Simulation summary

r2SCAN+rVV10 run on LaOF (001)/Mo2N (001) interface (remark: this method missed its lab check) finished: bulk static dielectric constant of the film material along the film normal = 10.7, bulk ε∞ of the film material along the surface normal = 3.15
r2SCAN with HSE06 band edges run on Sn3La deposited on ZrO2 (remark: a learned potential made the glass; doubtful) finished: p-type barrier height = 4.204 eV
r2SCAN+rVV10 run on Pm-3n Nb3Te(100) on Pmmn RuB2(110) finished: work of separation = 3.45 J/m², shortest interfacial contact distance = 2.19 angstrom, ΔΦ (film relative to the substrate) = -1.69 eV
r2SCAN+rVV10 run on WB (001)/RuSi (100) interface finished: shortest interfacial contact distance = 2.12 angstrom, interface dipole potential step ΔV = 0.03 eV